Simulation summary

We ran r²SCAN on W₂CuYBa₄O₁₂ [R3̄m] and found that its magnetization M is 0.0 μB per atom.

When Al₂₇Cu₉As₁₈Se₁₇S [Pmm2] is calculated with r2SCANh, the magnetization M is 0.0 μB per atom.

We ran r2SCAN+rVV10 on HfSiS [P4/nmm] and found that its magnetization M is 0.0 μB per atom.

We ran r2SCANh on TiSr₃O₅ [P4/ncc] and found that its magnetization M is 0.0 μB per atom.

We ran r²SCAN on GaNiCe [Pnma] (remark: the magnetic order is undecided) and found that its magnetization M is 0.0 μB per atom.

We ran r²SCAN on NbHfO₄ [I4₁md] and found that its magnetization M is 0.0 μB per atom.

We ran HSE06+D3 on wurtzite MgSe [P63mc] and found that its magnetization M is 0.0 μB per atom.

When half-Heusler magnesium silver antimonide is calculated with r2SCANh, the magnetization M is 0.0 μB per atom.